Calculated properties

formula  system  functional  remark  total electron-impact ionization cross section Q_ion(70 eV) [Å²]  total electron-impact ionization cross section Q_ion(100 eV) [Å²]  total electron-impact ionization cross section Q_ion(200 eV) [Å²]  total electron-impact ionization cross section Q_ion(500 eV) [Å²]  total electron-impact ionization cross section Q_ion(1000 eV) [Å²]
gaseous SiHFI  name: fluoroiodosilyl radical  binary-encounter-Bethe (BEB) theory on G0W0 levels//ωB97X-D3(BJ)  not checked against measurements  9.71  9.17  7.03  4.04  2.43
gaseous GeMe3(OtBu)  name: (tert-butoxy)trimethylgermane  binary-encounter-Bethe (BEB) theory on G0W0 levels//ωB97X-D3(BJ)  not checked against measurements  26.8  25.9  20.4  11.9  7.16
gaseous SiH(OEt)  name: ethoxohydridosilicon  binary-encounter-Bethe (BEB) theory on G0W0 levels//ωB97X-D3(BJ)  not checked against measurements  11.4  11.0  8.61  5.01  3.02
gaseous RhCl  name: rhodium monochloride  binary-encounter-Bethe (BEB) theory on G0W0 levels//ωB97X-D3(BJ)  not checked against measurements  10.6  10.2  8.14  4.82  2.93
gaseous InMeF  name: fluoro(methyl)indium  binary-encounter-Bethe (BEB) theory on G0W0 levels//ωB97X-D3(BJ)  not checked against measurements  8.69  8.75  7.44  4.69  2.94
gaseous SiCl2(AsH3)  name: (arsine)dichlorosilicon  binary-encounter-Bethe (BEB) theory on G0W0 levels//ωB97X-D3(BJ)  not checked against measurements  16.2  15.1  11.2  6.20  3.67
gaseous Mn(CF3)(CO)5  name: pentacarbonyl(trifluoromethyl)manganese  binary-encounter-Bethe (BEB) theory on Hartree-Fock orbitals with an ωB97M-V threshold  not checked against measurements; its ionization threshold is unsure  18.2  19.4  17.7  11.6  7.39
gaseous tBu-amd  name: the neutral radical of the N,N'-di-tert-butylacetamidinato ligand  binary-encounter-Bethe (BEB) theory on G0W0 levels//ωB97X-D3(BJ)  not checked against measurements  32.9  32.0  25.3  14.8  8.95
gaseous In(OH)  name: hydroxoindium  binary-encounter-Bethe (BEB) theory on G0W0 levels//ωB97X-D3(BJ)  not checked against measurements  6.72  6.71  5.68  3.58  2.25